DFT results

vanadium tetrafluoride [#14]
functional: r²SCAN+U+rVV10
maximum on-site magnetic moment: 0.75 μ_B
μ0M: 0.00 T
E(lowest non-FM order) − E(FM): -6 meV per magnetic atom

MoGeSi [P3212]
functional: DFT-r2SCAN
magnetic moment: 0.00 μB per atom